Calculated properties

Calculations on ordered Cs₁.₅K₀.₅NaAs [P3m1] with r2SCAN+rVV10 yield a 4p-projected electron count per As site in the occupied bands of 4.8 and an occupied As 4p band centre relative to the VBM of -0.40 eV.
With DFT (r2SCAN), we obtain for SrMg2Pd [Cmcm] an ε′(633 nm) of -10 and an imaginary relative permittivity (2nk) at 633 nm of 7.7.
Calculations on Ca₃Si₂As₄ [P2₁/c] with DFT (r2SCAN) yield an average electron effective mass of 0.53 m_0.
With DFT (r2SCAN), we obtain for scandium iron germanide (ScFeGe₃) [Pbcm] a 4p-projected electron count per Ge site in the occupied bands of 2.8 and a Ge 4p-band center vs. EF (occupied states) of -3.07 eV.
With DFT (r2SCAN), we obtain for HfZr3C2Se2 [P3m1] a modulus of rigidity (G) of 113 GPa, a modulus of elasticity of 274 GPa, a Poisson's coefficient ν of 0.22, a mass density of 8.06 g/cc, a bulk modulus (K) of 161 GPa and a universal anisotropy of 0.07.
Calculations on Cs2InAlSe4 [C2] with r2SCAN+rVV10 yield a m* of holes at 4° from the normal to (100) of 1.4 m_0, a hole mass 4° off the c-axis of 1.8 m_0 and an effective mass of holes in the b direction of 8.9 m_0.
With hybrid DFT (HSE06), we obtain for C₁₄H₁₂ClNO₃ [P-1] a calculated minimum direct band gap of 3.71 eV and a calculated band gap including spin-orbit coupling of 3.69 eV.
With DFT (r2SCAN), we obtain for La3Rh2Zn4 [C2/m] a main component Vzz of the EFG tensor at Rh of -11.1 ×10²¹ V/m² and a Rh quadrupolar asymmetry parameter ηQ of 0.74.
With DFT (r2SCAN), we obtain for titanium iron arsenide (Ti₃FeAs₂) [P-4m2] a mean Bader charge on titanium atoms of 1.23 e, a mean Bader charge on iron atoms of -0.29 e and a mean Bader charge on arsenic atoms of -1.71 e.
Calculations on BaInSn4 [Immm] with DFT (r2SCAN) yield an elastic tensor component C44 of 21.9 GPa, an elastic tensor component C55 of 21.7 GPa and an elastic tensor component C66 of 23.4 GPa.
With DFT (r2SCAN), we obtain for intermetallic Sr₂Ir₃CuGa₄ [P-4m2] a volume of 19 Å³/atom.
With r2SCAN+rVV10, we obtain for K₂BaGeSe₄ [I-42m] a mean Bader charge on potassium atoms of 0.79 e, a mean Bader charge on barium atoms of 1.45 e, a mean Bader charge on germanium atoms of 0.99 e and a mean Bader charge on selenium atoms of -1.01 e.
Calculations on Re₂Sb₄O₁₃ [P-1] with r2SCAN+rVV10 yield a distance to the convex hull of 41 meV atom⁻¹, a cohesion energy of 4.97 eV atom⁻¹, a mass density of 6.00 g/cc and an energy of formation including the spin-orbit interaction of -1.579 eV atom⁻¹.
With DFT (r2SCAN), we obtain for calcium hafnium tin nitride (Ca₂HfSnN₄) [P2/m] an elastic tensor component C11 of 310 GPa, an elastic tensor component C12 of 99.6 GPa, an elastic tensor component C13 of 75.0 GPa, an elastic tensor component C22 of 365 GPa, an elastic tensor component C23 of 71.6 GPa and an elastic tensor component C33 of 337 GPa.
Calculations on Sr₂PtSbN [P4/mmm] with r2SCAN+rVV10 yield an elastic tensor component C11 of 98.1 GPa, an elastic tensor component C12 of 32.5 GPa, an elastic tensor component C13 of 32.4 GPa, an elastic tensor component C33 of 331 GPa, an elastic tensor component C44 of 25.2 GPa and an elastic tensor component C66 of 33.6 GPa.
With DFT (r2SCAN), we obtain for Cs₂Zr(IO₃)₆ [R-3] a 2p-projected electron count per O site in the occupied bands of 4.9 and an occupied O 2p band centre relative to the VBM of -2.14 eV.